Computed values

| Crystal | Case | Theory | Result |
|---|---|---|---|
| bare Cu(111) | ordered monolayer of the alkyne C20H38 (R-C≡CH → RCC* + ½ H2, R = octadecyl), 4.55 molecules per nm², 1 per cell | rev-vdW-DF2 | number of tail bonds in the gauche conformation 0 per cell; average number of molecule–surface bonds 3 per molecule; bond length ⟨r(C_mol–Cu_surf)⟩ 2.05 Å |
| unmodified HfO2(001) in the monoclinic phase | ordered monolayer of the sulfonic acid C8H18O3S (R-SO3H → RSO3* + H*, R = octyl, H* on a surface anion), 1-molecule cell, 3.79 molecules/nm² | rev-vdW-DF2 | number of tail bonds in the gauche conformation 0 per cell; average number of molecule–surface bonds 3 per molecule; bond length ⟨r(O_mol–Hf_surf)⟩ 2.36 Å |